compound & space group & theory & result \\
\hline
MnCu4Ga & Cmmm & r2SCAN meta-GGA & mean Bader charge (Mn) 0.66 e; mean Bader charge (Cu) -0.21 e; mean Bader charge (Ga) 0.18 e \\
triclinic Bi$_7$Ba$_{10}$Sb$_3$O$_{30}$ & P$\bar{1}$ & r2SCAN meta-GGA & mean Bader charge (Ba) 1.60 e; mean Bader charge (Bi) 2.15 e; mean Bader charge (Sb) 2.99 e; mean Bader charge (O) -1.33 e \\